Within r2SCAN+rVV10, tricarbonyl(trimethylenemethane)ruthenium adsorbed on a full inhibitor layer of 2,2,6,6-tetramethyl-3,5-heptanedione (enol) (bound by Hthd → C11H19O2* + ½ H2; 1.9 per nm²), less one molecule per cell, on bare Ru(0001) (1.57 nm² cell) (remark: not checked against measurements) is found to have a molecular adsorption energy (negative if bound) of -1.24 eV.
MoO2Cl2 adsorbed on a full inhibitor layer of butylphosphonic acid (bound by BuPO3H2 + OH* → PC4H10O3* + H2O; 3.4 per nm²), less one molecule per cell, on amorphous SiO2 with 4.1 OH per nm² (1.45 nm² cell) was studied in ωB97M-V//r2SCAN+rVV10 (remark: not checked against measurements; one patch of a glass that a learned potential made; the slab has a lower form), where its molecular adsorption energy (negative if bound) equals -1.26 eV.
Within optB88-vdW//r2SCAN+rVV10, (1-ethyl-1,4-cyclohexadiene)(ethylbenzene)ruthenium adsorbed on a full inhibitor layer of butylphosphonic acid (bound by BuPO3H2 → PC4H10O3* + ½ H2; 5.6 per nm²), less one molecule per cell, on clean TiN (100) facet (1.78 nm² supercell) (remark: not checked against measurements; its electronic state is in doubt) is found to have a molecular adsorption energy (negative if bound) of -0.78 eV.
Tetrakis(dimethylamido)hafnium adsorbed on a full inhibitor layer of 1,2-ethanedithiol (bound by ethanedithiol → C2H4* + 2 S* + H2; 2.0 per nm²), less one molecule per cell, on bare W(110) slab (1.48 nm² supercell) was studied in rev-vdW-DF2//r2SCAN+rVV10 (remark: not checked against measurements), where its molecular adsorption energy (negative if bound) equals -1.22 eV.